DFT results

## Au-Cu-Sn compound Au₂CuSn₄ (No. 12), neutral copper antisite on the tin site (CuSn) (5-fold site), vs. pure elements, 28 atoms/cell
DFT (r2SCAN) results
energy of formation: 1.09 eV

## AsNbO₄ (No. 2), neutral niobium self-interstitial (Nbᵢ), vs. pure elements, 36 atoms/cell
SOGGA results
remark: doubtful: it includes the strain energy of another functional's geometry
energy of formation: 0.56 eV

## Ba3Nb4O12 (Im-3m), neutral Nb vacancy, 38-atom cell, from the pure elements
DFT (r2SCAN) results
energy of formation: 7.75 eV

## lanthanum fluorosulfide (No. 194), neutral fluorine-site vacancy (VF), vs. pure elements, 24 atoms/cell
DFT (PBEsol) results
energy of formation: 5.45 eV

## Ag-Cu compound Ag₇Cu₂ (No. 148), neutral silver-site vacancy (VAg) (next to 6 Ag and 6 Cu), 36-atom host supercell, Cu-rich regime
PET-OMat-S (machine-learned potential) results
energy of formation: 0.80 eV

## Y₈CSe₃S₄ (No. 166), neutral sulfur antisite on the selenium site (SSe), vs. pure elements, 32 atoms/cell
DFT (LDA) results
remark: doubtful: it includes the strain energy of another functional's geometry
energy of formation: -0.57 eV

## Ta-Mo compound TaMo₁₀ (No. 12), neutral tantalum antisite on the molybdenum site (TaMo) (site 3 of 5), 33-atom host supercell, Ta-rich regime
MACE-MPA-0 (machine-learned potential) results
energy of formation: -0.55 eV

## Au-In compound Au₈In₃ (No. 12), neutral gold-site vacancy (VAu) (site 4 of 4), 33-atom host supercell, In-rich regime
TM results
remark: doubtful: it includes the strain energy of another functional's geometry
energy of formation: 0.53 eV

## Cs₂Al₂P₂O₉ (No. 2), neutral oxygen-site vacancy (VO) (site 4 of 5), vs. pure elements, 45 atoms/cell
MS0 results
remark: doubtful: it includes the strain energy of another functional's geometry
energy of formation: 4.27 eV

## SrScSb (strontium scandium antimonide) (No. 129), neutral strontium-site vacancy (VSr), vs. pure elements, 24 atoms/cell
DFT (r2SCAN) results
energy of formation: 1.63 eV

## BaSrTiSe₄ (barium strontium titanium selenide) (No. 11), neutral barium-site vacancy (VBa), vs. pure elements, 28 atoms/cell
BLYP results
remark: doubtful: it includes the strain energy of another functional's geometry
energy of formation: 6.12 eV

## Sr-Ag compound SrAg₅ (No. 216), neutral silver-site vacancy (VAg) (16-fold site), 24-atom host supercell, Ag-rich regime
DFT (PBEsol) results
energy of formation: 0.65 eV

## X2-scandium oxyorthosilicate (No. 15), neutral silicon self-interstitial (Siᵢ), vs. pure elements, 32 atoms/cell
LAK results
remark: doubtful: it includes the strain energy of another functional's geometry
energy of formation: 5.67 eV

## Mn₆ZnGeN₂ (No. 123), neutral nitrogen-site vacancy (VN), vs. pure elements, 40 atoms/cell
DFT (PBEsol) results
energy of formation: 1.96 eV

## Mn₄GeS₈ (No. 166), neutral germanium self-interstitial (Geᵢ), vs. pure elements, 26 atoms/cell
r2SCAN-L results
remark: doubtful: it includes the strain energy of another functional's geometry
energy of formation: 0.58 eV

## Sc3Zr3FeBi2 (P-62m), neutral Sc vacancy, 27-atom cell, from the pure elements
DFT (PBEsol) results
energy of formation: 2.05 eV

## Ge₈S₃Se₄Te (No. 6), neutral sulfur-site vacancy (VS) (site 2 of 3), vs. pure elements, 32 atoms/cell
hybrid DFT (HSE06) results
remark: doubtful: it includes the strain energy of another functional's geometry
energy of formation: 2.21 eV

## Pb₄SSe₂Te (No. 10), neutral lead antisite on the tellurium site (PbTe), vs. pure elements, 32 atoms/cell
DFT (r2SCAN) results
energy of formation: 2.62 eV

## Ti-Mn-Co-Ga compound TiMnCoGa (No. 216), neutral cobalt antisite on the titanium site (CoTi), vs. pure elements, 32 atoms/cell
DFT (r2SCAN) results
remark: doubtful
energy of formation: 0.60 eV

## Ge₇S₂Se₂Te₃ (No. 8), neutral selenium-site vacancy (VSe) (site 2 of 2), vs. pure elements, 56 atoms/cell
DFT (r2SCAN) results
energy of formation: 2.71 eV

## LiNbO3-type ZnPbO₃, neutral lead-site vacancy (VPb), vs. pure elements, 40 atoms/cell
DFT (r2SCAN) results
energy of formation: 8.41 eV

## Sc-Co-Pd-Zn compound Sc₄CoPd₂Zn (No. 166), neutral palladium-site vacancy (VPd), vs. pure elements, 32 atoms/cell
r2SCAN+rVV10 results
energy of formation: 2.23 eV

## Ti2NbMo5 (I4/mmm), neutral Mo-on-Nb antisite, 32-atom cell, from the pure elements
DFT (r2SCAN) results
energy of formation: -0.09 eV

## Si5C (P2/m), neutral Si vacancy (site 1 of 5), 24-atom cell, Si-rich
DFT (PBEsol) results
energy of formation: 1.48 eV

## Pd₈Ge (palladium germanide) (No. 139), neutral palladium-site vacancy (VPd) (next to 1 Ge and 11 Pd), 27-atom host supercell, Pd-rich regime
DFT (PBEsol) results
energy of formation: 1.48 eV

## BaCuN (barium copper nitride) (No. 131), neutral barium-site vacancy (VBa), vs. pure elements, 24 atoms/cell
r2SCAN+D3(BJ)-ATM+SOC results
energy of formation: 4.06 eV

## AgZnGaSe₃ (silver zinc gallium selenide) (No. 8), neutral selenium antisite on the silver site (SeAg), vs. pure elements, 36 atoms/cell
r2SCAN+SOC results
remark: doubtful: it includes the strain energy of another functional's geometry
energy of formation: 1.94 eV

## Mg₂Cd₅STe₆ (No. 8), neutral cadmium-site vacancy (VCd) (site 5 of 5), vs. pure elements, 28 atoms/cell
DFT (r2SCAN) results
energy of formation: 3.29 eV

## Co-Ag-Cu compound Co₃Ag₂Cu₃ (No. 8), neutral copper antisite on the cobalt site (CuCo) (next to 2 Ag, 4 Co and 6 Cu), vs. pure elements, 24 atoms/cell
DFT (PBEsol) results
energy of formation: -0.32 eV

## Nb₂W₂S₇Te (No. 156), neutral interstitial oxygen atom (Oᵢ), vs. pure elements, 36 atoms/cell
SCAN+rVV10 results
remark: doubtful: it includes the strain energy of another functional's geometry
energy of formation: -2.62 eV

## Ca₄MgSe₅ (calcium magnesium selenide) (No. 166), neutral selenium self-interstitial (Seᵢ), vs. pure elements, 40 atoms/cell
DFT (r2SCAN) results
energy of formation: 1.96 eV

## BaSbAs₂ (No. 12), neutral interstitial carbon atom (Cᵢ), vs. pure elements, 32 atoms/cell
DFT (PBEsol) results
energy of formation: 2.94 eV